First-principles data

Task: estimate the rev-vdW-DF2 result for the reaction CH3C(CH)OH* → CH2C(CH)OH* + H* on Ni(111) (remark: this method missed its lab check).
Answer: activation barrier from the adsorbed reactant 0.65 eV

Q: What does rev-vdW-DF2 give for the reaction CNH2* → NH2* + C* on Ni/Si-terminated NiSi(010) (axes b < a < c)?
A: The C-N distance in the transition state (breaking bond) is 2.12 Å, the magnitude of the transition state's imaginary frequency (rigid slab) is 278 cm-1, the net Bader charge on the adsorbate in the transition state is -1.79 e and the zero-point correction to the forward barrier is -0.09 eV.

Task: estimate the HSE06 (partly with r²SCAN force constants) + T-matrix and Boltzmann transport result for La on the In site (LaIn) in ZnInGaO₄ [R3m] (direction-averaged, ordered cell, neutral charge state) (remark: the same calculation in r2SCAN missed its lab check; the real, disordered material conducts heat much less well).
Answer: threshold defect concentration (lowering the lattice thermal conductivity at 300 K by 10%) 7.7e+19 cm⁻³

Q: What does r²SCAN+rVV10 give for Sc,F-codoped monoclinic ZrO₂ (P21/c) with Sc on 12.5% of cation sites and F on 6.25% of anion sites (cell and ions relaxed to zero stress, single Zr₂₈Sc₄O₆₀F₄ SQS cell)?
A: The effective coordination number of Sc is 6.7, the mean bond length of Sc is 2.146 Å, the effective coordination number of Zr is 6.7, the mean bond length of Zr is 2.138 Å, the effective coordination number of O is 3.5 and the mean bond length of O is 2.137 Å.